Calculated properties

When a neutral P antisite on the Al site in trigonal Al1 As2 In3 P2 (space group P3m1, No. 156) (32-atom simulation cell) is calculated with SCAN+rVV10, the calculated gap between filled and empty levels is 0.000 eV.